Task: estimate the HISS result for Ga vacancy near the interface of coherently strained Al0.25Ga0.75N on GaN(0001) (1.0 Å into the Al0.25Ga0.75N from interface 2, the N face, (000-1), of GaN against Al0.25Ga0.75N, at a site bonded to 4 N) (remark: one site in one model; a broken-symmetry spin state; the same calculation in HSE06 missed its lab check).
Answer: effective electron correlation energy, U_eff, of the defect in charge state 0 0.20 eV